Simulation summary

At the r2SCAN+rVV10 level, an isolated Ag adatom on H-covered Ru(0001) (1 ML H, fcc sites) (remark: this method missed its lab check on metal adatoms) shows an adatom binding energy relative to the free atom (negative = bound) of -1.999 eV.

At the GGA-PBEsol level, a single cobalt adatom on Cu(111) whose surface layer is a quarter Al (remark: the same calculation in r2SCAN+rVV10 missed its lab check on metal adatoms; the added element's arrangement is assumed) shows an adatom binding energy relative to the free atom (negative = bound) of -3.506 eV.

At the r2SCAN+rVV10 level, a single W adatom on W(110) with the in-plane lattice compressed by 1.5% in both directions (remark: this method missed its lab check on metal adatoms) shows an adatom binding energy relative to the free atom (negative = bound) of -6.887 eV.

At the RPBE level, a lone Cu adatom on a single pseudomorphic Cu layer supported on Ta(110) (remark: the same calculation in r2SCAN+rVV10 missed its lab check on metal adatoms; the adatom is metastable, as it's lower once it enters or rearranges the surface; the adatom is partly embedded, or the surface buckles under it; the added element's arrangement is assumed) shows an adatom binding energy relative to the free atom (negative = bound) of -2.724 eV.